r²SCAN predicts that Ca3Sc7Pt9 in R3m has a computed energy gap of 0.00 eV.